Task: estimate the PBEsol result for the neutral point defect v_Pt (9-fold site) in orthorhombic Pt₃Sn₂ in Cmcm (30-site supercell, μ_Pt at the Pt-rich limit).
Answer: formation energy 0.94 eV

Q: What does HSE06+D3(BJ) give for the neutral point defect Va_S (site 8 of 8) in monoclinic VMo₂NbS₈ in Cm (vs. pure elements, 24 atoms/cell) (remark: doubtful: it includes the strain energy of another functional's geometry)?
A: The formation energy is 2.59 eV.

Q: What does rVV10 give for the neutral point defect v_Bi (site 1 of 5) in trigonal Bi₅SbTe₉ in P3m1 (vs. pure elements, 45 atoms/cell)?
A: The formation energy is 2.44 eV.

Task: estimate the WC result for a neutral V vacancy in VHf2TaC4 in R-3m (32-atom cell, from the pure elements) (remark: doubtful: it includes the strain energy of another functional's geometry).
Answer: formation energy 6.84 eV

Task: estimate the PBEsol result for the neutral point defect v_Ni in monoclinic Pd₃NiSi₄ in Pm (vs. pure elements, 32 atoms/cell).
Answer: formation energy 1.91 eV

Task: estimate the r2SCAN result for the neutral point defect v_Ca in tetragonal Ca₂Au₃Ga₄Al in P4̄m2 (vs. pure elements, 30 atoms/cell).
Answer: formation energy 3.37 eV

Q: What does r2SCAN+rVV10+SOC give for the neutral point defect v_Sr in tetragonal SrRh₄Si₃ in P4/mmm (vs. pure elements, 32 atoms/cell) (remark: doubtful: it includes the strain energy of another functional's geometry)?
A: The formation energy is 3.94 eV.

Q: What does HSE06 give for a neutral Te vacancy (site 5 of 10) in HfVPd3Te10 in P1 (30-atom cell, from the pure elements) (remark: doubtful: it includes the strain energy of another functional's geometry)?
A: The formation energy is 1.37 eV.

Task: estimate the SevenNet-0 (machine-learned potential) result for a neutral O vacancy (site 1 of 3) in InScO3 in R3m (35-atom cell, from the pure elements).
Answer: formation energy 6.12 eV

Q: What does PBEsol give for the neutral point defect v_Zn in orthorhombic SrMg₄Zn in Pmma (vs. pure elements, 48 atoms/cell)?
A: The formation energy is 0.74 eV.

Task: estimate the r2SCAN result for the neutral point defect v_Pt in tetragonal LaRh₂PtB in P4/mmm (vs. pure elements, 30 atoms/cell).
Answer: formation energy 1.13 eV

Task: estimate the SevenNet-l3i5 (machine-learned potential) result for the neutral point defect v_S (site 1 of 4) in monoclinic ZrTaSn₂S₈ in P2/m (vs. pure elements, 24 atoms/cell) (remark: doubtful: it includes the strain energy of another functional's geometry).
Answer: formation energy 1.36 eV

Task: estimate the r2SCAN+SOC result for the neutral point defect v_Ru (next to 3 Pt and 9 Ru) in hexagonal Ru₅Pt in P6̄2m (36-site supercell, μ_Ru at the Ru-rich limit).
Answer: formation energy 2.38 eV

Q: What does optB88-vdW give for the neutral point defect Hᵢ in orthorhombic La₂Ru₅Si₄ in Fmmm (vs. pure elements, 33 atoms/cell) (remark: doubtful: it includes the strain energy of another functional's geometry)?
A: The formation energy is -0.38 eV.

Task: estimate the r2SCAN result for the neutral point defect Va_Fe in hexagonal Ta₂VFe₃ in P6₃/mmc (vs. pure elements, 36 atoms/cell) (remark: doubtful).
Answer: formation energy 2.68 eV

Task: estimate the LDA result for the neutral point defect In_Sn in orthorhombic ordered Sn₀.₅Ge₀.₅InP₂ in Fmm2 (vs. pure elements, 32 atoms/cell) (remark: doubtful: it includes the strain energy of another functional's geometry).
Answer: formation energy -0.28 eV

Q: What does rev-vdW-DF2 give for the neutral point defect v_C (2-fold site) in triclinic H₈CdC₄N₆S₄ in P1̄ (vs. pure elements, 46 atoms/cell)?
A: The formation energy is 1.82 eV.

Q: What does PBEsol give for the neutral point defect v_Cs in monoclinic CsRbAg₂HfSe₄ in P2 (vs. pure elements, 36 atoms/cell)?
A: The formation energy is 3.08 eV.

Task: estimate the LDA result for the neutral point defect v_Cd (site 2 of 5) in monoclinic Cd₅ZnS₆ in Pm (vs. pure elements, 24 atoms/cell) (remark: doubtful: it includes the strain energy of another functional's geometry).
Answer: formation energy 4.10 eV

Q: What does r2SCAN give for the neutral point defect Liᵢ in rhombohedral CsICl₆ in R3̄m (vs. pure elements, 32 atoms/cell) (remark: doubtful: the cell's symmetry or starting geometry may have kept it from a lower structure)?
A: The formation energy is -2.45 eV.

Q: What does r2SCAN give for the neutral point defect Ta_Al (next to 6 Al and 6 Ta) in trigonal ZrTa₃Al₂C₂ in P3m1 (vs. pure elements, 32 atoms/cell)?
A: The formation energy is 1.16 eV.

Task: estimate the LDA result for a neutral Ge vacancy in Mg2GaGe in P21/m (32-atom cell, from the pure elements) (remark: doubtful: it includes the strain energy of another functional's geometry).
Answer: formation energy 0.88 eV

Task: estimate the SevenNet-l3i5 (machine-learned potential) result for the neutral point defect v_Al (site 3 of 4) in orthorhombic ordered In₀.₁₂₅Ga₀.₂₅Al₀.₆₂₅N in Pmm2 (vs. pure elements, 32 atoms/cell).
Answer: formation energy 5.66 eV

Q: What does PBEsol give for the neutral point defect P_Sb (next to 3 Al and 1 Ga) in trigonal GaAl₂PSb₂ in P3m1 (vs. pure elements, 54 atoms/cell) (remark: doubtful: it includes the strain energy of another functional's geometry)?
A: The formation energy is -0.91 eV.